DFT results

With r2SCAN, we obtain for tin substituting for silicon at the (211) twin boundary in C11b WSi2 (Si substitutional site, 3.4 Å off the boundary plane, 1 solute/0.85 nm²) (remark: not checked against measurements) an E_seg vs. substitutional solute in bulk WSi2 (E_seg < 0: segregation favored) of 0.22 eV.